Simulation summary

trigonal ordered W0.75Mo0.25Te0.5Se0.5S in P3m1 by r2SCAN+rVV10 → reflectance at 450 nm 43 %, reflectance at 550 nm 40 %, reflectance at 633 nm 40 %, reflectance at 650 nm 40 %
orthorhombic AlMn4Zr5 in Pmmm by DFT (r2SCAN) → distance between the nearest zirconium and manganese atoms 2.94 Å, distance between the nearest zirconium and aluminum atoms 2.97 Å
tetragonal AlZn2NaTe4 in I-42m by r2SCAN+rVV10 → calculated minimum direct band gap 1.74 eV, calculated band gap with SOC 1.50 eV
rhombohedral Ga2Zn2Mg2La in R-3m by DFT (r2SCAN) → principal EFG component V_zz at the La site 1.51 ×10²¹ V/m², asymmetry parameter η of the La EFG tensor 0.00, La quadrupolar coupling magnitude 7.52 MHz, highest pure quadrupole resonance frequency of lanthanum 1.61 MHz, principal EFG component V_zz at the Mg site -0.28 ×10²¹ V/m², asymmetry parameter η of the Mg EFG tensor 0.00
CaY2MoO6 in P1 by r2SCAN+U shifted to the HSE06 gap → real part of the refractive index at 589 nm with the electric field 63° off the b axis 2.05, n (λ = 589 nm, E at 13° to c) 2.16, principal refractive index at 589 nm (15° from a) 2.20
hexagonal CuPtSr2P2 in P-6m2 by DFT (r2SCAN) → DOS at the Fermi level (SOC included) 0.28 per eV per atom
monoclinic U2LaNa3Se6 in C2/m by r2SCAN+rVV10 → energy separation between the spin-up and spin-down valence band maxima 2.23 eV, energy of the other spin channel's band edge above the conduction band minimum 0.36 eV
tetragonal InHf in P4/mmm by DFT (r2SCAN) → volume-specific absorption cross-section σ_abs/V of a small sphere in H₂O (400–700 nm) 14 μm²/μm³, volume-specific absorption cross-section σ_abs/V of a small sphere in H₂O (700–1350 nm) 7.0 μm²/μm³